Computed values

Q: What does r2SCAN give for P on Si's site near the interface of SiO2 on Si(001) (model 3) (0.3 Å into the Si from interface 1) (remark: one site in one model; shallow levels aren't counted)?
A: The stable charge state at the Si VBM is 1 e and the equilibrium defect charge for the Fermi level at EC of Si is 0.00 e.